Calculated properties

When monoclinic Sr3Cr2O8 (C2) is calculated with r2SCAN+U, the Cr-site Vzz is 7.95 ×10²¹ V/m², the EFG asymmetry parameter η at the Cr site is 0.61, the magnitude of the Cr quadrupole coupling constant is 28.8 MHz and the highest ν_NQR(Cr) is 15.3 MHz.
When orthorhombic Y6SnS4 (Cmcm) is calculated with DFT-r2SCAN, the Sn-site Vzz is -12.1 ×10²¹ V/m² and the EFG asymmetry parameter η at the Sn site is 0.61.
When rhombohedral MnIrS3 (R-3) is calculated with DFT-r2SCAN, the Mn-site Vzz is 0.69 ×10²¹ V/m², the EFG asymmetry parameter η at the Mn site is 0.00, the magnitude of the Mn quadrupole coupling constant is 5.49 MHz, the highest ν_NQR(Mn) is 1.65 MHz, the S-site Vzz is -7.24 ×10²¹ V/m² and the EFG asymmetry parameter η at the S site is 0.29.
When hexagonal CoSn (P63/mmc) is calculated with DFT-r2SCAN, the Co-site Vzz is 1.04 ×10²¹ V/m², the EFG asymmetry parameter η at the Co site is 0.15, the magnitude of the Co quadrupole coupling constant is 10.6 MHz, the highest ν_NQR(Co) is 2.26 MHz, the Sn-site Vzz is 15.6 ×10²¹ V/m² and the EFG asymmetry parameter η at the Sn site is 0.07.
We ran DFT-r2SCAN on orthorhombic Pd3RhTe2 (Ibam) and found that its Rh-site Vzz is -4.27 ×10²¹ V/m², its EFG asymmetry parameter η at the Rh site is 0.38, its Te-site Vzz is -9.12 ×10²¹ V/m² and its EFG asymmetry parameter η at the Te site is 0.37.
When tetragonal TbCu4Al8 (I4/mmm) is calculated with DFT-r2SCAN, the Cu-site Vzz is -2.15 ×10²¹ V/m², the EFG asymmetry parameter η at the Cu site is 0.62, the magnitude of the Cu quadrupole coupling constant is 11.4 MHz and the highest ν_NQR(Cu) is 6.08 MHz.
We ran DFT-r2SCAN on orthorhombic NaLi2PO4 (Pnma) and found that its Na-site Vzz is -1.43 ×10²¹ V/m², its EFG asymmetry parameter η at the Na site is 0.62, its magnitude of the Na quadrupole coupling constant is 3.59 MHz, its highest ν_NQR(Na) is 1.91 MHz, its Li-site Vzz is 0.084 ×10²¹ V/m² and its EFG asymmetry parameter η at the Li site is 0.77.
When orthorhombic Au4Sb (Imma) is calculated with DFT-r2SCAN, the Sb-site Vzz is -7.34 ×10²¹ V/m², the EFG asymmetry parameter η at the Sb site is 0.24, the magnitude of the Sb quadrupole coupling constant is 96.3 MHz and the highest ν_NQR(Sb) is 28.6 MHz.